Formula & Symmetry & Functional & Remark & Result \\
\hline
ordered MgTe0.5S0.5 & R3m, No. 160 & r2SCAN+SOC & - & number density of carriers of each sign without doping at 900 K 3.8e+14 cm⁻³ \\
Sr2Cu2ZnO2S2 & I4/mmm, No. 139 & r2SCAN+SOC & - & number density of carriers of each sign without doping at 900 K 1.5e+16 cm⁻³ \\
MgTiRhAl & F-43m & HSE06+SOC & - & number density of carriers of each sign without doping at 600 K 1.4e+16 cm⁻³; number density of carriers of each sign without doping at 900 K 9.6e+17 cm⁻³ \\
PtO & P42/mmc & r2SCAN+SOC & The undoped crystal's own electrons and holes change the coefficient by 10 μV/K or more up to 10²⁰ per cm³ at 300 K, up to 10²¹ at 600 K and up to 10²¹ at 900 K, and the second set's often at heavier doping and lower temperature too. Those values hang on the overlap, and on giving electrons and holes the same relaxation time. r2SCAN can close a real gap & number density of carriers of each sign without doping at 300 K 1.2e+20 cm⁻³; number density of carriers of each sign without doping at 600 K 2.6e+20 cm⁻³; number density of carriers of each sign without doping at 900 K 4.6e+20 cm⁻³ \\
AuI & P4_2/ncm, No. 138 & r2SCAN+SOC & - & number density of carriers of each sign without doping at 900 K 1.9e+16 cm⁻³ \\
Sr5Bi2O2 & P4/mmm, No. 123 & HSE06+SOC & - & number density of carriers of each sign without doping at 300 K 1.5e+13 cm⁻³; number density of carriers of each sign without doping at 600 K 2.3e+16 cm⁻³; number density of carriers of each sign without doping at 900 K 3.9e+17 cm⁻³ \\
Ta4Ir5Sb5 & I-4, No. 82 & r2SCAN+SOC & The undoped crystal's own electrons and holes change the coefficient by 10 μV/K or more up to 10¹⁸ per cm³ at 900 K, and the second set's often at heavier doping and lower temperature too. Those values hang on the gap, and on giving electrons and holes the same relaxation time. HSE06 gives these bands a gap of 1.53 eV & number density of carriers of each sign without doping at 600 K 4.5e+15 cm⁻³; number density of carriers of each sign without doping at 900 K 3.4e+17 cm⁻³ \\
Ta2NiSe7 & C2/m, No. 12 & HSE06+SOC & - & number density of carriers of each sign without doping at 300 K 2e+20 cm⁻³; number density of carriers of each sign without doping at 600 K 2.2e+20 cm⁻³; number density of carriers of each sign without doping at 900 K 2.7e+20 cm⁻³ \\
CaSn5Se6 & C2/m, No. 12 & r2SCAN+SOC & The undoped crystal's own electrons and holes change the coefficient by 10 μV/K or more up to 10¹⁹ per cm³ at 600 K and up to 10¹⁹ at 900 K, and the second set's often at heavier doping and lower temperature too. Those values hang on the gap, and on giving electrons and holes the same relaxation time. r2SCAN usually makes a gap too narrow. HSE06 gives these bands a gap of 0.35 eV & number density of carriers of each sign without doping at 300 K 2.7e+16 cm⁻³; number density of carriers of each sign without doping at 600 K 1.3e+18 cm⁻³; number density of carriers of each sign without doping at 900 K 7.9e+18 cm⁻³ \\
GaAl2Sb3 & Cc & r2SCAN+SOC & The undoped crystal's own electrons and holes change the coefficient by 10 μV/K or more up to 10¹⁸ per cm³ at 900 K, and the second set's often at heavier doping and lower temperature too. Those values hang on the gap, and on giving electrons and holes the same relaxation time. r2SCAN usually makes a gap too narrow. HSE06 gives these bands a gap of 1.35 eV & number density of carriers of each sign without doping at 600 K 1.8e+15 cm⁻³; number density of carriers of each sign without doping at 900 K 1.2e+17 cm⁻³ \\
Ag2InGaSe4 & I-4, No. 82 & r2SCAN+SOC & The undoped crystal's own electrons and holes change the coefficient by 10 μV/K or more up to 10¹⁸ per cm³ at 600 K and up to 10¹⁹ at 900 K, and the second set's often at heavier doping and lower temperature too. Those values, of which some even have their sign reversed, hang on the gap, and on giving electrons and holes the same relaxation time. r2SCAN usually makes a gap too narrow. HSE06 gives these bands a gap of 1.15 eV & number density of carriers of each sign without doping at 600 K 3.6e+16 cm⁻³; number density of carriers of each sign without doping at 900 K 6e+17 cm⁻³ \\
Cu2SnO3 & Imm2 & HSE06+SOC & - & number density of carriers of each sign without doping at 300 K 1e+20 cm⁻³; number density of carriers of each sign without doping at 600 K 1.6e+20 cm⁻³; number density of carriers of each sign without doping at 900 K 2.2e+20 cm⁻³ \\
LiCa2C3H & P4/mbm, No. 127 & r2SCAN+SOC & - & number density of carriers of each sign without doping at 900 K 5.4e+15 cm⁻³ \\
YAgSe2 & P-42_1m, No. 113 & r2SCAN+SOC & - & number density of carriers of each sign without doping at 900 K 9.2e+15 cm⁻³ \\
Cu2InBS4 & I-4, No. 82 & r2SCAN+SOC & - & number density of carriers of each sign without doping at 900 K 1e+16 cm⁻³ \\
ordered Sr0.5Ca0.5P & P-62m, No. 189 & HSE06+SOC & - & number density of carriers of each sign without doping at 600 K 1.1e+15 cm⁻³; number density of carriers of each sign without doping at 900 K 1e+17 cm⁻³ \\
Ag2BeSnS4 & I-42m, No. 121 & r2SCAN+SOC & The undoped crystal's own electrons and holes change the coefficient by 10 μV/K or more up to 10¹⁹ per cm³ at 900 K, and the second set's often at heavier doping and lower temperature too. Those values, of which some even have their sign reversed, hang on the gap, and on giving electrons and holes the same relaxation time. r2SCAN usually makes a gap too narrow. HSE06 gives these bands a gap of 1.45 eV & number density of carriers of each sign without doping at 600 K 2.5e+16 cm⁻³; number density of carriers of each sign without doping at 900 K 7.2e+17 cm⁻³ \\
ordered Hg0.5Cd0.5S & Pna2_1, No. 33 & r2SCAN+SOC & The undoped crystal's own electrons and holes change the coefficient by 10 μV/K or more up to 10¹⁹ per cm³ at 900 K, and the second set's often at heavier doping and lower temperature too. Those values hang on the gap, and on giving electrons and holes the same relaxation time. r2SCAN usually makes a gap too narrow. HSE06 gives these bands a gap of 1.33 eV & number density of carriers of each sign without doping at 600 K 1.6e+16 cm⁻³; number density of carriers of each sign without doping at 900 K 3.4e+17 cm⁻³ \\
B-V2O5 & C2/c, No. 15 & r2SCAN+SOC & - & number density of carriers of each sign without doping at 900 K 2.4e+16 cm⁻³ \\
BiOS & I4/mmm, No. 139 & r2SCAN+SOC & The undoped crystal's own electrons and holes change the coefficient by 10 μV/K or more up to 10¹⁹ per cm³ at 600 K and up to 10²⁰ at 900 K, and the second set's often at heavier doping and lower temperature too. Those values hang on the gap, and on giving electrons and holes the same relaxation time. r2SCAN usually makes a gap too narrow. HSE06 gives these bands a gap of 0.92 eV & number density of carriers of each sign without doping at 300 K 2.8e+15 cm⁻³; number density of carriers of each sign without doping at 600 K 9.9e+17 cm⁻³; number density of carriers of each sign without doping at 900 K 8.5e+18 cm⁻³ \\
Ag4Hg3Sn2Se9 & P1 & r2SCAN+SOC & The undoped crystal's own electrons and holes change the coefficient by 10 μV/K or more up to 10¹⁸ per cm³ at 600 K and up to 10¹⁹ at 900 K, and the second set's often at heavier doping and lower temperature too. Those values, of which some even have their sign reversed, hang on the gap, and on giving electrons and holes the same relaxation time. r2SCAN usually makes a gap too narrow. HSE06 gives these bands a gap of 0.95 eV & number density of carriers of each sign without doping at 300 K 3.3e+14 cm⁻³; number density of carriers of each sign without doping at 600 K 1.9e+17 cm⁻³; number density of carriers of each sign without doping at 900 K 2.2e+18 cm⁻³ \\
Cu2Ga2TeSe3 & C2, No. 5 & r2SCAN+SOC & The undoped crystal's own electrons and holes change the coefficient by 10 μV/K or more up to 10¹⁸ per cm³ at 600 K and up to 10¹⁹ at 900 K, and the second set's often at heavier doping and lower temperature too. Those values, of which some even have their sign reversed, hang on the gap, and on giving electrons and holes the same relaxation time. r2SCAN usually makes a gap too narrow. HSE06 gives these bands a gap of 1.22 eV & number density of carriers of each sign without doping at 300 K 1.3e+14 cm⁻³; number density of carriers of each sign without doping at 600 K 7.3e+16 cm⁻³; number density of carriers of each sign without doping at 900 K 8.8e+17 cm⁻³ \\
LaCoAl4 & Pmma, No. 51 & HSE06+SOC & - & number density of carriers of each sign without doping at 300 K 3.8e+20 cm⁻³; number density of carriers of each sign without doping at 600 K 4.5e+20 cm⁻³; number density of carriers of each sign without doping at 900 K 5.7e+20 cm⁻³ \\
ordered In0.25Ga0.75N & Cm, No. 8 & r2SCAN+SOC & - & number density of carriers of each sign without doping at 900 K 7e+15 cm⁻³ \\
Zn2VN3 & Cmc21 & r2SCAN+SOC & - & number density of carriers of each sign without doping at 900 K 2e+16 cm⁻³ \\
ZnGeAsP & I212121 & HSE06+SOC & - & number density of carriers of each sign without doping at 900 K 3.8e+15 cm⁻³ \\
Sn4GeTe4Se & R3m, No. 160 & r2SCAN+SOC & The undoped crystal's own electrons and holes change the coefficient by 10 μV/K or more up to 10¹⁸ per cm³ at 300 K, up to 10¹⁹ at 600 K and up to 10²⁰ at 900 K, and the second set's often at heavier doping and lower temperature too. Those values, of which some even have their sign reversed, hang on the gap, and on giving electrons and holes the same relaxation time. r2SCAN usually makes a gap too narrow. HSE06 gives these bands a gap of 0.17 eV & number density of carriers of each sign without doping at 300 K 7.4e+17 cm⁻³; number density of carriers of each sign without doping at 600 K 6.5e+18 cm⁻³; number density of carriers of each sign without doping at 900 K 2.2e+19 cm⁻³ \\
Rb2CuVS4 & Fddd, No. 70 & r2SCAN+SOC & The undoped crystal's own electrons and holes change the coefficient by 10 μV/K or more up to 10¹⁸ per cm³ at 900 K, and the second set's often at heavier doping and lower temperature too. Those values hang on the gap, and on giving electrons and holes the same relaxation time. r2SCAN usually makes a gap too narrow. HSE06 gives these bands a gap of 2.32 eV & number density of carriers of each sign without doping at 900 K 1.3e+17 cm⁻³ \\
ordered Hg0.2Cd0.8Se & R3m, No. 160 & HSE06+SOC & - & number density of carriers of each sign without doping at 600 K 2.4e+15 cm⁻³; number density of carriers of each sign without doping at 900 K 8e+16 cm⁻³ \\
YScN2 & P4/mmm, No. 123 & r2SCAN+SOC & The undoped crystal's own electrons and holes change the coefficient by 10 μV/K or more up to 10¹⁹ per cm³ at 600 K and up to 10¹⁹ at 900 K, and the second set's often at heavier doping and lower temperature too. Those values, of which some even have their sign reversed, hang on the gap, and on giving electrons and holes the same relaxation time. r2SCAN usually makes a gap too narrow. HSE06 gives these bands a gap of 0.97 eV & number density of carriers of each sign without doping at 300 K 5.8e+15 cm⁻³; number density of carriers of each sign without doping at 600 K 1e+18 cm⁻³; number density of carriers of each sign without doping at 900 K 7.6e+18 cm⁻³ \\
Ag2Cu2TiS4 & I-42m & r2SCAN+SOC & - & number density of carriers of each sign without doping at 900 K 2e+16 cm⁻³ \\
SrPt4P6 & C2/c, No. 15 & r2SCAN+SOC & The undoped crystal's own electrons and holes change the coefficient by 10 μV/K or more up to 10¹⁸ per cm³ at 600 K and up to 10¹⁹ at 900 K, and the second set's often at heavier doping and lower temperature too. Those values, of which some even have their sign reversed, hang on the gap, and on giving electrons and holes the same relaxation time. r2SCAN usually makes a gap too narrow. HSE06 gives these bands a gap of 0.84 eV & number density of carriers of each sign without doping at 300 K 3.5e+14 cm⁻³; number density of carriers of each sign without doping at 600 K 2.9e+17 cm⁻³; number density of carriers of each sign without doping at 900 K 3.8e+18 cm⁻³ \\